[DFT-HSE06] tetragonal Ge₂MoSi₄W₂ [I4mm], neutral Mo monovacancy (VMo), 36-atom simulation cell, with respect to the elemental phases (remark: doubtful: it includes the strain energy of another functional's geometry): defect formation enthalpy ΔH_f = 4.0 eV
[DFT-PBEsol] orthorhombic H₂KN [P2₁2₁2], neutral H monovacancy (VH), 32-atom simulation cell, with respect to the elemental phases: defect formation enthalpy ΔH_f = 2.6 eV
[MACE-MPA-0 (machine-learned potential)] CsTe2O6 [Fd-3m], neutral O vacancy, 36-atom cell, from the pure elements: defect formation enthalpy ΔH_f = 1.2 eV
[HSE06+D3(BJ)] Sb3Se2 [R-3m], neutral Sb vacancy (3-fold site), 35-atom cell, Sb-rich (remark: doubtful: it includes the strain energy of another functional's geometry): defect formation enthalpy ΔH_f = 0.7 eV
[optB86b-vdW] cubic Al₂Mg₃O₁₂Si₃ [Ia-3d], neutral O monovacancy (VO), 80-atom simulation cell, with respect to the elemental phases (remark: doubtful: it includes the strain energy of another functional's geometry): defect formation enthalpy ΔH_f = 6.1 eV
[PET-OMat-S (machine-learned potential)] Zr3TiN4 [Cmmm], neutral N interstitial, 32-atom cell, from the pure elements: defect formation enthalpy ΔH_f = 2.6 eV
[revTPSS] tetragonal PtAu₂ intermetallic [I4/mmm], neutral interstitial Au (Auᵢ), Pt-rich limit, 27-atom supercell (remark: doubtful: it includes the strain energy of another functional's geometry): defect formation enthalpy ΔH_f = 5.9 eV
[PET-MAD-S 1.6 (machine-learned potential)] tetragonal calcium bismuth sulfide (Ca₈Bi₅S) [I-4], neutral Ca monovacancy (VCa) (9-fold site), 28-atom simulation cell, with respect to the elemental phases: defect formation enthalpy ΔH_f = 3.1 eV
[MACE-MPA-0 (machine-learned potential)] monoclinic CdGeO₅Sn [C2/c], neutral O monovacancy (VO) (site 1 of 3), 32-atom simulation cell, with respect to the elemental phases: defect formation enthalpy ΔH_f = 3.8 eV
[SOGGA11] tetragonal Ti₂CuSn intermetallic [P4/mmm], neutral Sn on the Ti site (SnTi), 32-atom simulation cell, with respect to the elemental phases (remark: doubtful: it includes the strain energy of another functional's geometry): defect formation enthalpy ΔH_f = 0.9 eV
[PET-OMat-S (machine-learned potential)] PbCd2STe2 [P3m1], neutral Cd vacancy (next to 4 Te), 24-atom cell, from the pure elements: defect formation enthalpy ΔH_f = 2.3 eV
[DFT-r2SCAN] cubic barium scandium hafnium oxide (Ba₂ScHfO₆) [Fm-3m], neutral interstitial O (Oᵢ), 30-atom simulation cell, with respect to the elemental phases: defect formation enthalpy ΔH_f = 0.9 eV
[DFT-PBEsol] tetragonal tantalum niobium silicide (TaNb₂Si₂) [P4/mbm], neutral Ta monovacancy (VTa), 30-atom simulation cell, with respect to the elemental phases: defect formation enthalpy ΔH_f = 2.3 eV
[DFT-HSE06] tetragonal zirconium gallium antimonide (Zr₂GaSb₃) [P-4m2], neutral Ga on the Zr site (GaZr), 24-atom simulation cell, with respect to the elemental phases (remark: doubtful: it includes the strain energy of another functional's geometry): defect formation enthalpy ΔH_f = 3.7 eV
[HSE06+D3(BJ)] HfSnPtS6 [P3m1], neutral S vacancy (site 1 of 6), 36-atom cell, from the pure elements (remark: doubtful: it includes the strain energy of another functional's geometry): defect formation enthalpy ΔH_f = 2.9 eV
[DFT-PBEsol] tetragonal scandium palladium silicide (ScPd₅Si) [P4/mmm], neutral interstitial Sc (Scᵢ), 28-atom simulation cell, with respect to the elemental phases: defect formation enthalpy ΔH_f = -0.8 eV
[PET-MAD-S 1.6 (machine-learned potential)] rhombohedral zirconium boride (Zr₂B) [R3m], neutral Zr monovacancy (VZr) (site 1 of 4), Zr-rich limit, 24-atom supercell: defect formation enthalpy ΔH_f = 3.9 eV
[PET-OMat-S (machine-learned potential)] tetragonal YMn2Ge2 [No. 139], neutral Y on the Mn site, 25 atoms per supercell, pure elements as reference: defect formation enthalpy ΔH_f = 1.6 eV
[DFT-HSE06] Cd4HgZnS6 [P3m1], neutral Hg-on-S antisite (site 5 of 6), 36-atom cell, from the pure elements (remark: doubtful: it includes the strain energy of another functional's geometry): defect formation enthalpy ΔH_f = 4.2 eV
[SCAN+rVV10] monoclinic Cd₅S₃Te₃Zn [Cm], neutral interstitial Cd (Cdᵢ), 36-atom simulation cell, with respect to the elemental phases (remark: doubtful: it includes the strain energy of another functional's geometry): defect formation enthalpy ΔH_f = 1.9 eV
[DFT-PBEsol] tetragonal magnesium lanthanum silicide (MgLaSi₂) [I4₁/amd], neutral Mg on the Si site (MgSi) (3-fold site), 32-atom simulation cell, with respect to the elemental phases: defect formation enthalpy ΔH_f = 1.1 eV
[PET-OMAD-S (machine-learned potential)] CaLa2Bi9 [P4/mmm], neutral Bi interstitial, 24-atom cell, from the pure elements: defect formation enthalpy ΔH_f = 1.7 eV
[PET-MAD-S 1.6 (machine-learned potential)] O3-type sodium titanium disulfide, neutral H interstitial defect (Hᵢ), 28-atom simulation cell, with respect to the elemental phases: defect formation enthalpy ΔH_f = 1.2 eV
[rev-vdW-DF2] rhombohedral hafnium titanium selenide (Hf₃TiSe₈) [R-3m], neutral interstitial Se (Seᵢ), 24-atom simulation cell, with respect to the elemental phases (remark: doubtful: the cell, or its vacuum, may be too small for this result): defect formation enthalpy ΔH_f = 1.4 eV